gas-phase reaction Zr(MeCp)(OMe)3 → Zr(MeCp)(OMe)2 + OMe / PBE0-D3(BJ) / Zr-O distance to the leaving ligand in the reactant: 1.938 Å / total Wiberg-Mayer bond order to the leaving ligand: 0.95 / relaxed force constant of the bond that breaks: 328 N/m / Bader charge on the leaving ligand in the reactant: -0.66 e / electronic dissociation energy to unrelaxed fragments: 477 kJ/mol
appearance of O⁺ from gaseous SeO2Br under electron impact (co-products: SeOBr + 2 e⁻) / PBE0-D3(BJ)//ωB97X-D3(BJ) (remark: not checked against measurements) / thermochemical threshold energy at 0 K: 16.26 eV
CH3CCHCCH2 adsorbed on Al/Sc-terminated Al3Sc(111) / rev-vdW-DF2 / net Bader charge on the adsorbate: -2.39 e / work function change on adsorption (one adsorbate per 1.16 nm²): -0.34 eV / highest harmonic wavenumber of the adsorbate: 3068 cm-1
atomic O adsorbed on bare Ag(111), coverage 0.87 per nm² / vdW-DF2 (remark: the same calculation in r2SCAN+rVV10 missed its lab check) / adsorption energy (negative if bound): -3.40 eV / adsorption energy (against half a free O2 molecule): -0.70 eV
the gas-phase silylation Rh(hfac)(CO)2 + Si2H6 → Rh(SiH3)(CO)2 + SiH3OC(CF3)(CHC(CF3)(O)), hfac: hexafluoroacetylacetonate / ωB97X-D3(BJ) / transition-state entropy at 298 K and 1 bar (relative to the separated reactants, singlet path, step 2 of 2): -166.7 J/(mol K) / zero-point contribution to the transition-state enthalpy (relative to the separated reactants, singlet path, step 2 of 2): 4.5 kJ/mol
regular Si-Si bond with added NH near the interface of SiO2 on Si(001) (model 3), depth in Si = 1.6 Å, relative to interface 1 / HSE06 (remark: one site in one model; a lower structure may be missing; not checked against measurements) / binding energy (positive if bound) relative to a free NH radical (charge 0 before and after): 4.68 eV / binding energy (positive if bound) relative to a free NH radical (Fermi level at the VBM of Si): 4.68 eV / binding energy (positive if bound) relative to a free NH radical (Fermi level at mid-gap of Si): 4.68 eV / binding energy (positive if bound) relative to a free NH radical (Fermi level at the CBM of Si): 4.68 eV
am-In2O3, In atom (neighbours O at 2.08, 2.14, 2.18, 2.22, 2.31 and 2.37 Å; nearest metal In at 3.32 Å), quenched, defect-free, sample ID 1 / r2SCAN ΔSCF (remark: not checked against measurements; a learned potential made the glass) / core-level In 3d binding-energy shift (relative to its element's mean in the defect-free film): -0.02 eV
gaseous MoEt6 / PBE0-D3(BJ) / shortest Mo-C distance (centre to ligand): 2.127 Å / longest Mo-C distance (centre to ligand): 2.196 Å / intrinsic atomic orbital charge on the central Mo: 1.22 e / Bader charge on the central Mo: 1.74 e
hydrogen-passivated Si0.5Ge0.5(100)-(2×1) surface with a single H on every dimer atom, reaction Si-H* + GeH4 → Si-GeH3* + H2, in-plane cell area 1.22 nm², pressure of the gas 10 Pa / transition-state theory on rev-vdW-DF2//r2SCAN+rVV10 (remark: this method missed its lab check on sticking probabilities; one random arrangement of the alloy; other bonds change too; with estimated vibrations) / log10 of the net rate per site in s⁻¹, ignoring competing reactions (150 °C): -20.3 / log10 of the net rate per site in s⁻¹, ignoring competing reactions (250 °C): -16.0 / log10 of the net rate per site in s⁻¹, ignoring competing reactions (350 °C): -13.0 / log10 of the net rate per site in s⁻¹, ignoring competing reactions (450 °C): -10.8
amorphous SiO2 with 4.1 OH per nm², reaction O-H* + SiMe(OMe)3 → O-SiMe(OMe)2* + MeOH (first ligand exchange), 1.45 nm² cell / HSE06-D3(BJ)//r2SCAN+rVV10 with a CCSD(T) cluster correction (remark: not checked against measurements; one patch of a glass that a learned potential made) / adsorption energy before reaction (negative if bound): -1.33 eV / reaction energy (from the separated reactants to the separated products): -0.90 eV / reaction energy (from the separated reactants to the adsorbed products, before desorption): -1.27 eV / desorption energy of the gaseous product: 0.37 eV
iridium (Ir) (Fm-3m, No. 225), freestanding 0.77-nm-thick (100)-oriented thin film, slab of 4 atomic layers, ordered N adlayer (6.7 atoms/nm²) on the top surface / PBEsol + non-self-consistent spin-orbit coupling on rescaled r2SCAN geometries / density of states at the Fermi level (per atom of the conductor): 1.20 states/(eV atom)
CoSi2, A step (close-packed, with a square microfacet) on the (111) surface, fluorite structure, unreconstructed, terrace ending in a whole Si-Co-Si layer, one layer high, from the vicinal (223) surface with terraces 15.2 Å wide, third lowest-energy edge termination in PBEsol at midway chemical potentials, whose least coordinated atom is Co with 4 neighbours, with 1 fewer Si atom per period than the crystal and its terraces would have, mean over the Si atoms with 6 neighbours within 2.76 Å / PBEsol / outward displacement from the bulk site (normal to the vicinal surface): -0.14 Å / mean change in its bond lengths from the bulk: -2.1 %
near-interfacial V_Si center in a Si4O5N2-on-Si(001) stack, 1.8 Å into the Si from interface 2, at a site bonded to 4 Si / HSE06 (remark: one site in one model; includes a wider rearrangement of the stack; not converged with the cell's size; this method missed its lab check) / effective correlation energy U (charge +1): -0.04 eV / effective correlation energy U (charge 0): 1.03 eV / effective correlation energy U (charge -1): 0.39 eV
the reaction Ta(HBr)(NH2)Br* → Ta(NH2)Br* + HBr* on N-terminated ε-TaN(10-11) / RPBE//rev-vdW-DF2 (remark: the top lies below the separated reactants or products) / activation barrier from the adsorbed reactant: -0.01 eV
amorphous InGaZnO4 of low density (4.75 g/cm³), O atom (bonded to 2 Ga and 1 Zn at 1.83 to 1.99 Å) (the higher in coupling of 2 such), defect-free, quenched sample 4 / HSE06 on r2SCAN geometries (remark: such values missed their lab check; a learned potential made the glass) / quadrupole coupling C_Q of ¹⁷O: 5.34 MHz
hydrogen at the (001) twist boundary (Σ5) of fcc copper, GB solute coverage = 1.56 atoms nm⁻² / r2SCAN (remark: this method missed its lab check) / segregation energy from its most stable site in bulk Cu (negative if bound) (most stable site): -0.13 eV
reactant complex of the gas-phase reaction Mo(cyclo[CH2CHCHCHCHCHCH])(CO)2 + SiH3NHSiH3 → MoH(cyclo[CH2CHCHCHCHCHCH])(N(SiH3)2)(CO)2, singlet; second reactant: a molecular model of an imide bridge; surface modeled: silicon nitride / ωB97X-D3(BJ) / H-N distance (bond that the reaction breaks): 1.01 Å / H-N Mayer bond order (bond that the reaction breaks): 0.91 / Mo-H distance (bond that the reaction forms): 4.53 Å / Mo-H Mayer bond order (bond that the reaction forms): 0.00 / Mo-N distance (bond that the reaction forms): 3.64 Å / Mo-N Mayer bond order (bond that the reaction forms): 0.00
t-HfO2 (110) slab in vacuum (P42/nmc, 4 cation layers), indexed with a = 3.6 Å, b = 3.6 Å, c = 5.2 Å, no adsorbates, symmetry imposed / one-shot HSE06 on r2SCAN+rVV10 orbitals and geometries (remark: not checked against measurements) / energy of the crystal that it was cut from relative to the bulk monoclinic (P21/c) phase: 155.5 meV per cation
clean NiAl(110) slab, Cl atom (bonded to Mo, and to Al of the surface; Cl-Mo 2.68 Å, Cl-surface Al 2.25 Å) of intact adsorbed MoOCl4, adsorption density 1.08 nm⁻² / r2SCAN ΔSCF on r2SCAN+rVV10 geometries (remark: its lab check passed, but had no case like this; may be in another magnetic state; at best metastable, as a reacted form is lower) / core-level Cl 2p3/2 binding energy (from the Fermi level, calibrated to one measured line): 198.30 eV
amorphous HfO2 between TaN(001) electrodes with 4.8 more O per nm², Ta atom (bonded to 3 O at 1.99 to 2.12 Å and 5 N at 2.19 to 2.52 Å; bonded to the added O; 0.5 Å outside the electrode's outer plane) at interstitial O (2.2 Å into the amorphous HfO2 from the electrode's outer plane) in a stack / PBEsol ΔSCF on r2SCAN geometries (remark: atoms' shifts narrowly missed their lab check; one small model of the interface; the stack has a lower, rebuilt form) / difference of the Ta 4f binding energy from that of gaseous TaF5 (the solid's counted from the Fermi level, and the gas's from the vacuum level): -10.27 eV / core-level Ta 4f binding-energy shift (relative to the mean line inside the electrode without the defect): 1.12 eV / initial-state part of the Ta 4f shift (relative to the mean line inside the electrode without the defect): 1.05 eV / final-state (screening) part of the Ta 4f shift (relative to the mean line inside the electrode without the defect): 0.07 eV
gas-phase reaction SiF(OMe)3 → Si(OMe)3 + F / ωB97M(2)//PBE0-D3(BJ) / bond dissociation enthalpy at 298 K: 682.2 kJ/mol
HfO2 + 9.38 at.% Si (cation basis), orthorhombic Pbca, antipolar, zero stress, one Hf29Si3O64 special quasirandom structure (SQS) / LDA (remark: not checked against measurements; the polar phase is strongly distorted) / energy relative to the polar Pca21 phase: 32.8 meV per formula unit
rhodium metal (Rh), vacancy–Cr defect pair (v_Rh–Cr_Rh), at the lowest point of the migration energy curve / RPBE (remark: the same calculation in PBEsol missed its lab check) / lowest principal value of the elastic dipole (positive if it expands the crystal): -9.4 eV / middle principal value of the elastic dipole (positive if it expands the crystal): -9.1 eV / highest principal value of the elastic dipole (positive if it expands the crystal): -8.9 eV
the gas-phase addition MoO2Br2 + BH3 → MoH(O)(BH2O)Br2 / PW6B95-D3(BJ)//ωB97X-D3(BJ) (remark: not checked against measurements) / reaction enthalpy at 298 K: -95.3 kJ/mol